Computed values

## Ba₃LaIrO₆ in R3̄c
r2SCAN results
Ba 5p electron count per atom (filled states): 5.9
centroid of the occupied Ba 5p PDOS (E_VBM = 0): -12.29 eV
La 5d electron count per atom (filled states): 1.3
centroid of the occupied La 5d PDOS (E_VBM = 0): -3.60 eV
La 4f electron count per atom (filled states): 0.3
centroid of the occupied La 4f PDOS (E_VBM = 0): -2.67 eV

## RbZnSbCl₆ in P312
r2SCAN+SOC results
spin-splitting energy ΔE (VB): 15 meV
conduction-band spin splitting Δc: 470 meV

## C₁₂H₁₂N₂O₂S₂Zn in Fdd2
r2SCAN+rVV10 results
average Bader volume of N: 10.6 Å3
average Bader volume of H: 6.0 Å3
average Bader volume of Zn: 13.0 Å3
average Bader volume of C: 9.7 Å3
average Bader volume of O: 16.7 Å3
average Bader volume of S: 28.0 Å3

## LaYBiTe in R3m
r2SCAN+rVV10 results
Vzz(La): 0.48 ×10²¹ V/m²
La-site field-gradient asymmetry parameter: 0.00
abs(CQ) for La: 2.37 MHz
highest pure quadrupole resonance frequency of lanthanum: 0.507 MHz
Vzz(Y): 0.02 ×10²¹ V/m²
Vzz(Bi): 3.29 ×10²¹ V/m²